Task: estimate the r2SCAN result for Y impurity in Nb₄N₃ (space group #139) (chemical potentials bounded by the elemental phases or spontaneous vacancy formation, competing compounds not considered) (remark: this method missed its lab check).
Answer: Q (V_Nb mechanism, equilibrium, Nb-rich, from the most stable site) 5.46 eV and activation energy for Nb-vacancy-mediated diffusion at equilibrium under N-rich conditions, referenced to the most stable site 3.83 eV

Task: estimate the optB86b-vdW on r2SCAN geometries result for dissolved Fe in NbN (space group P-6m2) (rich limits set by the pure elements or spontaneous vacancies, ignoring other compounds) (remark: the same calculation in r2SCAN missed its lab check).
Answer: Q (V_Nb mechanism, equilibrium, Nb-rich, from the most stable site) 6.05 eV, activation energy for N-vacancy-mediated diffusion at equilibrium under Nb-rich conditions, referenced to the most stable site 6.00 eV, activation energy for Nb-vacancy-mediated diffusion at equilibrium under N-rich conditions, referenced to the most stable site 3.38 eV and Q (V_N mechanism, equilibrium, N-rich, from the most stable site) 14.01 eV